Simulation summary

Within r2SCAN meta-GGA, B4Ca2Co3Ni in C222 is found to have a volumetric mass density of 4.83 g/cc, a formation energy ΔEcp relative to the most competing phases of 19 meV/atom, a cohesive energy per atom of 5.12 eV/atom and an electronic density of states at the Fermi level N(EF) of 0.33 per eV per atom.

Within r2SCAN meta-GGA, Sr2ScO3F in I4mm is found to have a formation energy of -3.56 eV/atom.

Within r²SCAN+D4, rhombohedral BiI3 is found to have a conduction-band density of states effective mass of 1.82 m_0, a minimum energy separation to the next conduction band for states near the CBM of 0.10 eV, a minimum directional electron effective mass of 0.69 m_0, an electron effective mass in the heaviest direction of 3.21 m_0, an energy separation to the next conduction band at the CBM of 0.34 eV and a m*_DOS,h of 7.41 m_0.

Within r²SCAN+rVV10, Se4SnZr in Cmc2_1 is found to have a formation energy of -0.96 eV/atom.

Cs2O3RbSb in P2_13 (temperature: 300) was studied in r2SCAN meta-GGA, where its maximum directional lattice thermal conductivity at 300 K from the Boltzmann transport equation with r2SCAN equals 0.68 W/m·K, its average LTC at 300 K excluding isotope scattering, from r2SCAN Boltzmann transport calculations equals 0.68 W/m·K, its 4-phonon to total scattering rate ratio for heat-carrying modes (phonon BTE, r2SCAN, 300 K) equals 20 % and its phonon mean-free-path at a normalised accumulated thermal conductivity of 0.5 at 300 K (Peierls–Boltzmann equation, r²SCAN) equals 15.8 nm.

orthorhombic LaInO3 in Pnma was studied in r²SCAN, of the electrons alone, at long wavelengths, where its index of refraction (n) equals 2.120 and its linear birefringence equals 0.034.

BaCs2F4 in I-42d was studied in r2SCAN meta-GGA, where its formation energy equals -3.37 eV/atom.

Within r2SCAN meta-GGA, ErSi in Cmcm is found to have a frequency of the highest optical mode at q = 0 neglecting LO–TO splitting of 350 cm⁻¹, a frequency of the lowest-lying optical mode of 115 cm⁻¹ and an rms vibrational wavenumber of 214 cm⁻¹.

Within HSE06 hybrid DFT, beta-CsI3Sn is found to have a calculated energy gap of 0.83 eV.

Within a calculation of effective masses (r²SCAN on HSE06's structure, without spin-orbit coupling), Cd3O2S in Cmc2_1 is found to have a minimum eigenvalue of the hole effective-mass tensor of 0.89 m_0, a mh* along the heaviest direction of 2.54 m_0, a m*_DOS,h of 1.81 m_0, a splitting between the top two valence bands at the VBM of 0.07 eV and a minimum splitting between the top two valence bands near the VBM of 0.00 eV.

Within HSE06 hybrid DFT, GeO6TeZn in P312 is found to have a calculated energy gap of 4.06 eV.

Cd2PI in Pna21 was studied in the Wannier-Mott model (on r²SCAN's masses and permittivity), where its Wannier-Mott exciton radius equals 26.9 Å and its Eb (Wannier-Mott) equals 0.044 eV.